Simulation summary

- AlRu in Pm-3m, under a constant hydrostatic tension of 2 GPa, in tension along [111], other stresses relaxed, stress and strain counted from the hydrostatic state: r²SCAN (remark: run without spin, though a magnetic state lies lower at the highest stress; past the first instability in r2SCAN) distance between the Ru-Al neighbours that the load stretches most (at 15% tensile strain) 2.978 Å, distance between the Ru-Al neighbours that the load stretches most (at 17.5% tensile strain) 3.043 Å, distance between the Ru-Al neighbours that the load stretches most (at 20% tensile strain) 3.107 Å, distance between the Ru-Al neighbours that the load stretches most (at 22.5% tensile strain) 3.172 Å